[rev-vdW-DF2] the reaction Cu(hfac)(cod)* → Cu(cod)* + hfac* on Al/Cu-terminated θ-CuAl2(101), cod: 1,5-cyclooctadiene, hfac: hexafluoroacetylacetonate (remark: this method missed its lab check; it probably has a faster way to split): ETS − EIS, with the adsorbed reactant as initial state = 0.37 eV, apparent activation energy relative to the gas-phase reactant = -2.06 eV
[rev-vdW-DF2] H2O2(a) → OOH(a) + H(a) on the Mo(110) surface with a preadsorbed oxygen density of 10.7 atoms/nm², surface cell area 1.12 nm² (remark: this method missed its lab check on clean surfaces' barriers; an adsorbed state may be short-lived; the layer has a lower arrangement that the search missed; only an estimate, as no saddle converged): ETS − EIS, with the adsorbed reactant as initial state = 0.88 eV
[RPBE//rev-vdW-DF2] the reaction Co(CH2CHCH2)(CO)3* → Co(CH2CHCH2)(CO)2* + CO* on Si-terminated CoSi2(111) precovered with 2.7 N(CH3)2 per nm², 1.49 nm² cell (remark: the path may rise further; only an estimate, as no saddle converged; the reactant is unbound in this method, so this means little): ETS − EIS, with the adsorbed reactant as initial state = 1.00 eV
[RPBE//rev-vdW-DF2] (CH3)3CNH2* → CH3C(CH2)(CH3)NH2* + H* on Ir(111) precovered with 2.9 CH2CHCH2/nm², surface cell area 1.03 nm² (remark: the reactant is unbound in this method, so this means little): ETS − EIS, with the adsorbed reactant as initial state = 1.02 eV